Computed values

hafnium germanide (HfGe) [Fm-3m], neutral missing Ge atom (VGe) by r²SCAN -> E_f(V_X) for the most electronegative element X 2.78 eV, total magnetic moment change ΔM upon vacancy formation 0.00 Bohr magnetons
yttrium iron scandium oxide (Y3Fe3Sc2O12) [Ia-3d] by r2SCAN+U -> maximum atomic magnetic moment μ_max 3.76 Bohr magnetons, saturation magnetic polarisation J_s 0.00 T, energy of the lowest non-ferromagnetic order relative to the ferromagnetic state -15 meV per magnetic atom
TaW [Pm-3m] by r²SCAN -> bulk modulus B 258 GPa
Al3BN4 [Pmn2_1] by r²SCAN -> high-frequency dielectric constant ε_∞ (r2SCAN) 4.40